Calculations on Si–Co–Si-terminated CoSi$_2$(111) dosed from the pristine state to 16.4 adsorbed O per nm² (lateral cell area of 1.10 nm²) with r2SCAN+rVV10 (remark: a rebuilt layer, which a real surface needn't reach; from a provisional projection; the slab may be too thin) yield a mean O-Si ICOHP (added O bonded to 2 Si) of -8.80 eV and a mean O-Si bond order ICOBI (added O bonded to 2 Si) of 0.75.